* NdZn3 (Pnma): r2SCAN ε2^inter(0.5 eV) 53, ε2^inter(0.75 eV) 48, ε2^inter(1 eV) 44, ε2^inter(1.25 eV) 33, ε2^inter(1.5 eV) 25, ε2^inter(2 eV) 22
* Eu2O2Te (I4/mmm): r2SCAN ε2^inter(3 eV) 0.55, ε2^inter(5 eV) 5.5